Computed values

Crystal & Symmetry & Case & Functional & Remark & Result & observed \\
\hline
NaTi9Ta4NS25 & P1 & (001) surface & r2SCAN & - & γ_surf 0.06 J m⁻² & - \\
Hf₂GeB₂ & P6₃/mmc & - & r2SCAN & - & bulk modulus 182 GPa & - \\
La₆RuBi₃Se₂(10-1) slab & C2/m & - & learned potential, on a structure that it relaxed and DFT didn't & - & MLIP adsorption energy of N (MLIP-relaxed structure, no DFT relaxation) -1.63 eV & - \\
Zr₁₀Pb₃B₁₆ & P-6m2 & - & r2SCAN & - & V/N 12.8 Å³/atom & - \\
Ta₃₀N₄₉ & Cm & - & r2SCAN & - & formation energy per atom -1.25 eV/atom & - \\
Ag3CdO4 & Pm-3n & (211) surface & r2SCAN & - & work function 5.26 eV & - \\
KTl₃MnV₂TeO₁₂ & P1 & - & r²SCAN+rVV10 & - & net spin moment 0.00 μ_B/atom & - \\
NbV₅C₃ & C2/m & - & r2SCAN & - & formation energy per atom -0.47 eV/atom & - \\
Cu₃Si₄O₁₀(OH)₂ & P-1 & - & r²SCAN+U+rVV10 & - & formation energy per atom -2.14 eV/atom & - \\
Na7EuBe8SiO4(AsO4)7 & P1 & (101) surface & r2SCAN & - & γ_surf 0.73 J m⁻² & - \\
La₂Mn₂O₃Se₂ & I4/mmm & - & HSE06 (on a learned potential's structures, which DFT didn't relax again where its forces were small, with any size correction from that potential's own relaxations, and in HSE06's lattice) & here with no correction for the supercell's size & copper interstitial migration energy along the most favorable pathway (HSE06) 0.33 eV & - \\
Ba₃Si₆O₉N₄ & P3 & - & r2SCAN & - & V/N 14.1 Å³/atom & - \\
Sr₆Ca₃Sn₇Se₁₆ & Pm-3n & - & r²SCAN+rVV10 & - & formation energy per atom -1.50 eV/atom & - \\
Ru2TiGe & Fm-3m & start: HSE06 & GW (G₀W₀@HSE06) & - & theoretical E_gap 0.35 eV & - \\
GaO(NH₂) & P2 & - & r²SCAN+rVV10 & - & V/N 8.4 Å³/atom & - \\
Ba₂CaH₆ & Pnma & - & r²SCAN+rVV10 & - & density ρ 3.77 g/cm^3; energy above the lowest-energy combination of other phases 27 meV per atom; cohesive energy 2.94 eV/atom & - \\
spinel MnCr2S4 & Fd-3m & - & r2SCAN & - & net spin moment 0.86 μ_B/atom & saturation moment per atom 0.171 μB (spinel, 1.5 K, extrapolated to zero field, magnetization) \\
KInGe₄Se₆S₄ & C2 & - & r²SCAN+rVV10 & - & formation energy per atom -0.50 eV/atom & - \\
Be₄BPS₄(11-23) slab & R3m & - & r2SCAN & may be polar & γ_surf 1.03 J m⁻² & - \\
ZrTaC2 & R-3m & - & PBEsol & - & formation energy per atom -0.85 eV/atom & - \\
Mg2Pt2W3MoS16 & Cmm2 & - & r²SCAN+rVV10 & - & bulk modulus 16 GPa & - \\
Ba₃Ge₄Se & P6₃mc & - & r2SCAN & - & V/N 33.0 Å³/atom & - \\
ZnPd₃O₆ & Cmmm & - & HSE06 & - & theoretical E_gap 1.09 eV & - \\
Hf2Nb3AlSi2As & Pnma & (011) surface & r2SCAN & on (011), C next to Hf, H to Hf and Nb & r2SCAN dissociative adsorption energy of CH₄ (adjacent fragments) -0.47 eV & - \\